DFT results

| compound | space group | functional | computed Kane energy E_P of the lowest direct interband transition [eV] |
|---|---|---|---|
| KCuZrS3 | Cmcm | r²SCAN+rVV10 | 0.15 |
| Ag3I2Cl | Imm2 | r²SCAN+rVV10 | 2.85 |
| CuPt-ordered InGaP2 | - | r2SCAN meta-GGA | 4.14 |
| Li5TiP3 | Imm2 | r²SCAN+rVV10 | 0.34 |